First-principles data

formula; space group; system; theory; remark; result
LuSi; Cmcm; carbon–vacancy defect pair (C_i–V_Lu), in a hole beside the vacant site; r2SCAN + defect scattering theory; "not checked against measurements; probably only metastable against splitting into two defects"; "residual resistivity in the dilute limit (averaged over directions) 79.0 μΩ cm per at.%; residual resistivity in the dilute limit (along a) 133 μΩ cm per at.%; residual resistivity in the dilute limit (along b) 85.5 μΩ cm per at.%; residual resistivity in the dilute limit (along c) 18.9 μΩ cm per at.%"
PtSi; Pnma; C at a vacancy of Pt near Pt on Si's site; LAK + defect scattering theory; "not checked against measurements; the crystal distorts easily, so it may depend on the cell; may depend on the cell's size"; residual resistivity in the dilute limit (averaged over directions) 63.6 μΩ cm per at.%
CoSi2; Fm-3m; interstitial Cr next to a vacancy of Co, in a hole beside the vacant site; RPBE + defect scattering theory; "not checked against measurements; it's magnetic in only some functionals"; residual resistivity in the dilute limit 22.4 μΩ cm per at.%
Ti5Si3; P63/mcm; nitrogen–vacancy defect pair (N_i–V_Ti), vacancy on the 6g Ti site, in a hole beside the vacant site; PBEsol + defect scattering theory; "not checked against measurements; only the initial slope, as a whole at.% may add far less; probably only metastable against splitting into two defects"; residual resistivity in the dilute limit (averaged over directions) 84.5 μΩ cm per at.%
NiSi2; Fm-3m; one extra Ge atom, occupying a Si site after displacing its Si atom; LAK + defect scattering theory; "not checked against measurements; the real crystal may never be dilute in its defects; less reliable, as a host atom has left its site"; residual resistivity in the dilute limit 27.5 μΩ cm per at.%